At the r2SCAN level, triclinic AuScO (space group P-1, no. 2) shows a density ρ of 9.68 g/cc, an energy relative to competing phases of 99 meV atom⁻¹, a cohesive energy Ec of 5.78 eV per atom and a DOS(EF) of 0.19 per eV per atom.